1. Mo2CaSrO8 (I-4): HSE06+BSE E_B of the lowest-lying direct exciton 1.629 eV, photon energy of the first optically allowed exciton resonance 3.845 eV, refractive index at 589 nm including excitonic effects 2.064
2. AlSnNaF6 (P1): HSE06+BSE E_B of the lowest-lying direct exciton 1.422 eV, photon energy of the first optically allowed exciton resonance 4.411 eV, refractive index at 589 nm including excitonic effects 1.740
3. LiYCl4 (C2/m), +2% uniaxial strain along [010]: HSE06+BSE E_B of the lowest-lying direct exciton 1.241 eV, refractive index at 589 nm including excitonic effects 1.879
4. TaPO5 (P4/nmm), at 20 GPa: HSE06+BSE E_B of the lowest-lying direct exciton 1.014 eV, photon energy of the first optically allowed exciton resonance 5.013 eV, refractive index at 589 nm including excitonic effects 2.114
5. BeHF (I212121), -1% biaxial strain in the (100) plane: HSE06+BSE E_B of the lowest-lying direct exciton 1.666 eV, photon energy of the first optically allowed exciton resonance 6.284 eV, refractive index at 589 nm including excitonic effects 1.568
6. tetragonal lanthanum orthovanadate (I4_1/amd): HSE06+BSE (remark: doubtful) E_B of the lowest-lying direct exciton 1.072 eV, photon energy of the first optically allowed exciton resonance 3.941 eV, refractive index at 589 nm including excitonic effects 2.115
7. BaGeAs2O8 (C2/m): HSE06+BSE E_B of the lowest-lying direct exciton 0.729 eV, photon energy of the first optically allowed exciton resonance 4.491 eV, refractive index at 589 nm including excitonic effects 1.846
8. HfGeO4 (hafnium germanate) (I4_1/a), +2.4% biaxial strain in the (001) plane, other dimensions held: HSE06+BSE E_B of the lowest-lying direct exciton 0.396 eV, photon energy of the first optically allowed exciton resonance 5.434 eV, refractive index at 589 nm including excitonic effects 2.134
9. InPS2Se2 (C2): HSE06+BSE E_B of the lowest-lying direct exciton 0.371 eV, refractive index at 589 nm including excitonic effects 2.764
10. InHCl (I4/mmm): G0W0+BSE E_B of the lowest-lying direct exciton 0.751 eV, photon energy of the first optically allowed exciton resonance 4.138 eV, refractive index at 589 nm including excitonic effects 1.961
11. AlLuO3 (P-6m2): HSE06+BSE (remark: doubtful) E_B of the lowest-lying direct exciton 0.849 eV, refractive index at 589 nm including excitonic effects 1.893; vs measured: AlLuO3 (Pnma): refractive index = 1.94 (single crystal, at 365 nm, Ce-activated)
12. Mg2KBO3Cl2 (R32): HSE06+BSE E_B of the lowest-lying direct exciton 1.349 eV, photon energy of the first optically allowed exciton resonance 5.344 eV, refractive index at 589 nm including excitonic effects 1.596